a free-standing (-111) film of 5 cation layers cut from monoclinic (P21/c) Hf0.5Zr0.5O2 (Hf and Zr in alternate planes, with 4 × (O replaced by NH) on each face per 44 Å² cell) was studied in one-shot HSE06 on r2SCAN+rVV10 orbitals and geometries (remark: this method missed its lab check; sensitive to the arrangement of H; the k-mesh can miss a band edge), where its bulk-referenced IP of the surface with the higher vacuum energy equals 6.14 eV and its bulk-referenced ionization potential on the side with the lower vacuum level equals 5.71 eV.
Within one-shot HSE06 on r2SCAN+rVV10 orbitals and geometries, a free-standing (010) film of 5 cation layers cut from polar orthorhombic (Pca21) ZrO2 (polar axis c, bare) (remark: not checked against measurements; it may have no barrier to the lower form; only metastable; the k-mesh can miss a band edge) is found to have an ionization energy of the surface with the higher vacuum level of 8.04 eV, an IP (surface with the lower vacuum level) of 7.99 eV, an E_EA on the high-vacuum-level side of the film of 3.13 eV, a χ (surface with lower E_vac) of 3.08 eV and a theoretical bandgap energy (counting any surface states) of 4.91 eV.
an unsupported (100) nanosheet of 6 cation layers taken from the θ polymorph of Al₂O₃ (C2/m) (11.8 × 2.9 × 5.6 Å cell setting, +2% equibiaxial strain, adsorbate-free) was studied in HSE06 on r2SCAN+rVV10 geometries (remark: this method missed its lab check; the k-mesh can miss a band edge), where its ionisation energy I from bulk E_v (mean of top and bottom faces) equals 7.72 eV.
a free-standing (110) film of 7 cation layers cut from zinc blende (F-43m) AlN (indexed on a 4.4 × 4.4 × 4.4 Å cell, bare) was studied in one-shot HSE06 on r2SCAN+rVV10 orbitals and geometries (remark: this method missed its lab check; the k-mesh can miss a band edge), where its ionisation energy I from bulk E_v (mean of top and bottom faces) equals 7.05 eV.
Within one-shot HSE06 on r2SCAN+rVV10 orbitals and geometries, a freestanding (111)-oriented film of cubic HfO₂ (P4̄3m, 5 cation layers thick) (at -4.5% biaxial strain, bare, held to its symmetry) (remark: not checked against measurements; keeps its phase only while its symmetry is held; the k-mesh can miss a band edge) is found to have an ionisation energy of the positively polarised face of 8.47 eV, an ionization energy of the negative polar surface of 8.10 eV, a χ (P⁺ surface) of 2.46 eV, an electron affinity E_vac − E_C on the side with negative bound polarization charge of 2.08 eV and a theoretical bandgap energy (counting any surface states) of 6.01 eV.
a free-standing (001) film of 7 cation layers cut from rutile (P42/mnm) SnO2 (bare) was studied in r2SCAN+rVV10 (remark: the same calculation in HSE06 missed its lab check; the k-mesh can miss a band edge), where its ionisation energy I from bulk E_v (mean of top and bottom faces) equals 6.64 eV.
Within r2SCAN+rVV10, a free-standing (101) film of 6 cation layers cut from rutile (P42/mnm) TiO2 (bare) (remark: the same calculation in HSE06 missed its lab check; the k-mesh can miss a band edge) is found to have an ionisation energy I from bulk E_v (mean of top and bottom faces) of 6.89 eV.
Within one-shot HSE06 on r2SCAN+rVV10 orbitals and geometries, the 6-cation-layer free-standing (101̄0) slab of hexagonal wurtzite ZnO (P63mc) (2×1 supercell, 1 × (O adsorbed as peroxide) per 34 Å² cell on each surface) (remark: this method missed its lab check; the k-mesh can miss a band edge) is found to have an ionisation energy I from bulk E_v (mean of top and bottom faces) of 8.27 eV.